Computed values

With r²SCAN, we obtain for HfO4Pb (Pnc2) a bulk modulus of 154 GPa.
With r2SCAN+rVV10 with HSE06 band edges, we obtain for a film of orthorhombic CaSO4(010) on monoclinic LaVO4(001) a ΔEv (CaSO4 relative to LaVO4) of -0.397 eV and a ΔEc (CaSO4 relative to LaVO4) of 2.70 eV.
With r2SCAN+rVV10 with HSE06 band edges, we obtain for a film of cubic CdS(110) on trigonal BeF2(10-11) a ΔEv (CdS relative to BeF2) of 4.72 eV and a ΔEc (CdS relative to BeF2) of -4.23 eV.
With r²SCAN, we obtain for CoRe2Si3Ta3 (P-62m) a calculated band-gap energy of 0.00 eV.
Calculations on the hexagonal Tc(10-10)/cubic MgO(100) interface with r2SCAN+rVV10 yield a shortest film–substrate distance of 2.22 Å and an interface dipole potential step ΔV of 1.75 eV.
Calculations on a film of hexagonal ZrB2(10-11) on hexagonal AlN(10-10), coincidence cell 3 with r2SCAN+rVV10 with HSE06 band edges (remark: this method failed a lab check: a barrier's change between two metals on one substrate) yield a barrier height ΦBn of 2.43 eV and a barrier height ΦBp of 3.22 eV.
With r2SCAN+rVV10, we obtain for Fm-3m Th(111) on Pnma PtGe(001) a work of separation W_sep of 3.17 J/m², a shortest film–substrate distance of 2.95 Å and a contact potential difference of -1.19 eV.
Calculations on Im-3m Na(100) on Fm-3m CaO(100) with r2SCAN+rVV10 with HSE06 band edges (remark: this method failed a lab check: a barrier's change between two metals on one substrate) yield a barrier height ΦBn of 1.63 eV and a barrier height ΦBp of 3.68 eV.
With r2SCAN+rVV10, we obtain for the cubic LiF(100)/cubic CaS(100) interface a work of separation W_sep of 0.372 J/m², a shortest film–substrate distance of 2.58 Å and an interface dipole potential step ΔV of -1.16 eV.
Calculations on a film of cubic AlP(110) on trigonal Ho2O2Se(01-11) with r2SCAN+rVV10 with HSE06 band edges (remark: 4f levels left out) yield a ΔEv (AlP relative to Ho2O2Se) of 0.549 eV and a ΔEc (AlP relative to Ho2O2Se) of -0.149 eV.
Calculations on a film of cubic PtIn2(111) on GaSe(0001) (P-6m2) with r2SCAN+rVV10 with HSE06 band edges (remark: this method failed a lab check: a barrier's change between two metals on one substrate) yield a barrier height ΦBn of 0.402 eV and a barrier height ΦBp of 1.38 eV.
With r²SCAN, we obtain for B5BeZr3 (P-62m) a formation energy per atom of -0.94 eV/atom.